Simulation summary

tetragonal SnHfZr₂Pb₄O₁₂ (#107) by HSE06 => calculated band gap 3.34 eV
gamma-Ge₃N₄ by PBE+D3(BJ) => calculated band gap 1.88 eV